Computed values

compound, case, theory, remark, result
amorphous gallium zinc oxide with an atomic Ga:Zn ratio of 1:5, "O atom (bonded to 4 Zn; 3.42 Å from the defect) at an O vacancy holding two H (charge 0; as two H on metals; the missing O was bonded to 1 Ga and 3 Zn; nearest metals Ga at 1.8 Å, Zn at 2.0 Å, Zn at 2.7 Å, Zn at 2.8 Å and Zn at 3.1 Å)", LAK on r2SCAN geometries, such values missed their lab check; a learned potential made the glass, quadrupole coupling C_Q of ¹⁷O -1.27 MHz
amorphous indium gallium oxide with an atomic In:Ga ratio of 1:5, "O atom (bonded to 3 Ga; 2.69 Å from the defect) at an O vacancy holding one H (charge +1; as H on metal; the missing O was bonded to 3 Ga; nearest metals Ga at 1.8 Å, Ga at 2.0 Å, Ga at 2.1 Å, Ga at 3.1 Å and Ga at 3.6 Å)", r²SCAN, "such values missed their lab check; a learned potential made the glass; the sign means little, as η is near 1", quadrupole coupling C_Q of ¹⁷O 4.23 MHz; field-gradient asymmetry η 0.98
amorphous Ga-Zn oxide (Ga:Zn = 2:1), "O atom (bonded to 3 Ga; 3.51 Å from the defect) at an O vacancy (charge 0; the missing O was bonded to 2 Ga and 1 Zn; nearest metals Ga at 1.4 Å, Ga at 1.7 Å, Zn at 2.3 Å, Ga at 3.1 Å and Ga at 3.1 Å)", HSE06 on r2SCAN geometries, such values missed their lab check; a learned potential made the glass, quadrupole coupling C_Q of ¹⁷O 5.85 MHz
"amorphous multicomponent oxide with In, Ga and Zn cations in a mole ratio of 3:1:1", "O atom (bonded to 2 In and 2 Ga; 3.60 Å from the defect) at an O vacancy with one H 2.2 Å away (charge -1; as H on metal; the missing O was bonded to 2 In and 1 Zn; the metals nearest to the vacant site are In at 1.6 Å, Zn at 1.7 Å, In at 2.4 Å, Ga at 3.3 Å and In at 3.5 Å)", LAK on r2SCAN geometries, "such values missed their lab check; a learned potential made the glass; it may ionize in a larger cell; metals trap two of the electrons, and in HSE06 such forms are almost never as stable as charge +1; the sign means little, as η is near 1", quadrupole coupling C_Q of ¹⁷O 1.62 MHz